First-principles data

compound & symmetry & method & theoretical difference between the direct and fundamental G0W0 band gaps without excitonic effects [eV] \\
\hline
orthorhombic C₄H₄BBr & P2₁2₁2, orthorhombic & G0W0 from r2SCAN & 0.05 \\
C16H20B2N2 & P-1 & G0W0 from r2SCAN & 0.03 \\